Crystal & Space group & Case & Method & Remark & Result \\
\hline
ZrO2 & P21/c & Co migration by the interstitial mechanism, monoclinic, charge +3, unpaired electrons: 2 & hybrid DFT (HSE06) & If the spin changes on the way, to 4 unpaired electrons, the barrier in r2SCAN could be as low as 2.93 eV & migration barrier (within the (1 0 0) plane) 2.80 eV \\
rock-salt yttrium mononitride & Fm-3m, cubic & N vacancy hopping, ion charge: -3, path: the easiest & HSE06 on a learned potential's paths & - & migration barrier 2.54 eV \\
AgAl3As2Te2 & P-4m2 & Ag migration by the interstitial mechanism, charge: 1, path: the easiest & r2SCAN+rVV10 on a learned potential's paths & - & migration barrier 0.08 eV \\
hexagonal lanthana & - & interstitial Ag diffusion, q=+1 & RPA+ on r2SCAN's orbitals & this method missed its lab check & migration barrier (within the (0 0 1) plane) 1.08 eV \\
orthorhombic disilicon dinitride oxide & - & interstitial H diffusion, q=+1 & RPA+ on r2SCAN's orbitals & this method missed its lab check & migration barrier (along [0 0 1]) 1.75 eV \\
bixbyite yttria & - & vacancy-assisted diffusion of substitutional Ga on Y sites, q=-3 & DFT (r2SCAN) & - & migration barrier (in all three dimensions) 2.27 eV; top of the highest hop in which the guest moves 1.59 eV \\
wurtzite gallium(III) nitride & - & interstitial Hf diffusion, q=+4 & RPA+ on r2SCAN's orbitals & In r2SCAN a form with the displaced host atom further from the guest, or the host further rearranged, lies up to 0.2 eV below the lowest compact form; this method missed its lab check & migration barrier (within the (0 0 1) plane) 1.77 eV \\
cubic antiperovskite Ca3GeO & - & Ca vacancy hopping, ion charge: 2, path: the easiest & r2SCAN on a learned potential's paths & - & migration barrier 0.70 eV \\
3C-silicon carbide & - & interstitial H diffusion, q=+1 & CCSD(T) embedded in RPA+ & this method missed its lab check & migration barrier (in all three dimensions) 0.60 eV \\
zinc-blende aluminum arsenide & - & interstitial Cu diffusion, q=+1 & DFT (r2SCAN) & - & migration barrier (in all three dimensions) 0.37 eV \\
hexagonal La3NiAlS7 & P6_3, hexagonal & Ni vacancy hopping, ion charge: 2, path: the easiest & r2SCAN on a learned potential's paths & - & migration barrier 0.82 eV \\
sanmartinite (zinc tungstate) & - & O vacancy hopping, ion charge: -2, path: the easiest & r2SCAN on a learned potential's paths & - & migration barrier 0.96 eV \\
zinc-blende gallium(III) arsenide & - & interstitial O diffusion, q=0 & RPA+ on HSE06's orbitals & - & migration barrier (in all three dimensions) 1.67 eV \\
wurtzite aluminum nitride & - & interstitial In diffusion, q=+1 & hybrid DFT (HSE06) & r2SCAN's barrier changed by +0.47 eV from the smaller supercell to the larger, so it may not be converged in the cell's size & migration barrier (within the (0 0 1) plane) 0.57 eV \\
orthorhombic AgCd2GaS4 & Pmn2_1, orthorhombic & Ag vacancy hopping, ion charge: 1, path: the easiest & r2SCAN on a learned potential's paths & - & migration barrier 1.20 eV \\
cuprite copper(I) oxide & - & interstitial H diffusion, q=-1 & RPA+ on HSE06's orbitals & The lowest form's or the saddle's largest moves, in the smaller cell and then in HSE06, add up to over 0.8 Å, so HSE06's value is less sure; this method missed its lab check & migration barrier (in all three dimensions) 0.18 eV \\
Bi3O2S3 & I4/mmm & O migration by the vacancy mechanism, charge: -2, path: the easiest & r2SCAN+rVV10 on a learned potential's paths & - & migration barrier 0.40 eV \\
wurtzite beryllia & - & interstitial N diffusion, q=-1 & DFT (r2SCAN) & this method missed its lab check & migration barrier (in all three dimensions) 1.69 eV \\
fcc platinum & - & interstitial H diffusion & DFT (r2SCAN) & - & migration barrier (in all three dimensions) 0.11 eV \\
θ-aluminum oxide & - & O vacancy hopping, q=+2 & RPA+ on r2SCAN's orbitals & not checked against measurements & migration barrier (one hop, over the second shortest distance, 2.57 Å) 2.09 eV \\
InP & F-43m & Be migration by the vacancy mechanism, zinc-blende, on In's site, paired with a vacancy of In, charge -4 & DFT (r2SCAN) & The guest and the vacancy have formal charges of one sign, so they may repel, and be kept together only by the definition & migration barrier (in all three dimensions) 2.08 eV; top of the highest hop in which the guest moves 2.08 eV \\
monoclinic Ba3Al2Ge4 & C2/m, monoclinic & Ge vacancy hopping, path: the easiest & r2SCAN on a learned potential's paths & - & migration barrier 1.24 eV \\
tetragonal Ba4HfTi3O12 & I4mm, tetragonal & O vacancy hopping, ion charge: -2, path: the easiest & HSE06 on a learned potential's paths & - & migration barrier 0.53 eV \\
β-silicon nitride & - & interstitial Zn diffusion, q=0 & DFT (r2SCAN) & this method missed its lab check & migration barrier (along [0 0 1]) 0.03 eV \\
rutile germania & - & interstitial Na diffusion, q=+1 & DFT (r2SCAN) & - & migration barrier (along [0 0 1]) 0.23 eV; upper bound on the migration barrier (in all three dimensions) 3.11 eV \\
WS2 & P63/mmc & Cr migration by the interstitial mechanism, bulk 2H, charge +1, unpaired electrons: 5 & hybrid DFT (HSE06) & - & migration barrier (within the (0 0 1) plane) 0.56 eV \\
β-CdP2 & P43212 & Cd migration by the vacancy mechanism, charge: 2, path: the easiest & HSE06 on a learned potential's paths & - & migration barrier 0.75 eV \\
diamond-cubic silicon & - & vacancy-assisted diffusion of substitutional O on Si sites, q=-1, unpaired electrons: 1 & DFT (r2SCAN) & The program warned of excitonic_instability at the lowest form or on the highest hop, so an electronic state may not be the lowest; In HSE06 the form with 3 unpaired electrons is 0.09 eV lower, and its own barrier is 2.28 eV & migration barrier (in all three dimensions) 1.73 eV; top of the highest hop in which the guest moves 1.68 eV \\
bixbyite In2O3 & Ia-3 & In migration by the vacancy mechanism, charge: 3, path: the easiest & r2SCAN on a learned potential's paths & - & migration barrier 1.86 eV \\
double perovskite La2MgGeO6 & - & interstitial Mg diffusion, ion charge: 2, path: the easiest & HSE06 on a learned potential's paths & - & migration barrier 0.30 eV \\
GaSb & - & Si migration by the interstitial mechanism, zinc-blende, charge 0 & RPA+ on HSE06's orbitals & - & migration barrier (in all three dimensions) 0.44 eV \\
ZrTi6Bi6 & P6/mmm & Ti migration by the vacancy mechanism, path: the easiest & r2SCAN on a learned potential's paths & - & migration barrier 2.12 eV \\